First-principles data

Within r2SCAN meta-GGA, CaAu2Zn5 (space group Immm, orthorhombic) is found to have a resistivity–mean free path product along the worst axis of 14.8 ×10⁻¹⁶ Ω m².

Sr3Ni4Sb4 (space group I-43m, cubic) was studied in r2SCAN meta-GGA, where its computed band gap with SOC equals 0.00 eV.

Within r2SCAN meta-GGA, YPd2Cu (space group I4/mmm) is found to have an average Bader volume of Y of 13.4 Å³, an average Bader volume of Pd of 19.7 Å³ and an average Bader volume of Cu of 14.8 Å³.

Within r2SCAN meta-GGA, HfZn2Ge (space group P4/mmm) is found to have a DOS at EF of 0.34 per eV per atom.

CrPd3Au4 (space group Immm, orthorhombic) was studied in r2SCAN meta-GGA, where its d ln M/d ln V equals 0.44 and its incompressibility K equals 159 GPa.

Within r2SCAN meta-GGA, Sc3NiPt2 (space group P-3m1, trigonal) is found to have a DOS at EF of 0.58 per eV per atom.

Within r2SCAN+rVV10, Sr2In2Bi2P (space group C2/m, monoclinic) is found to have an In NQCC (absolute value) of 85.5 MHz, a highest zero-field quadrupole resonance frequency of the In nuclei of 14.2 MHz, a main component Vzz of the EFG tensor at Bi of -77.0 ×10²¹ V/m², an asymmetry parameter of the electric field gradient at Bi of 0.16, a Bi NQCC (absolute value) of 786 MHz and a highest zero-field quadrupole resonance frequency of the Bi nuclei of 131 MHz.

Rb2LaUSe4 (space group P2/m, monoclinic) was studied in r2SCAN+rVV10, where its average Bader volume of Rb equals 28.9 Å³, its average Bader volume of La equals 22.4 Å³, its average Bader volume of U equals 23.3 Å³ and its average Bader volume of Se equals 39.9 Å³.